Simulation summary

B3LYP-D4/C-PCM with 12 explicit outer waters run on [TiO(C9H7NO)(H2O)4]²⁺ in aqueous solution, octahedral, singlet, ligand bound by 1 phenolic O, protonated at ring N; ligand, in any protonation state: 8-hydroxyquinolinate finished: ⟨r(Ti–O_phenolic)⟩ = 1.889 Å, mean Ti=O distance = 1.668 Å, d_avg(Ti–OH₂) = 2.190 Å, hydrogen-bond number N_HB (donor: solute, acceptor: outer waters) = 8, hydrogen-bond number N_HB (donor: outer waters, acceptor: solute) = 3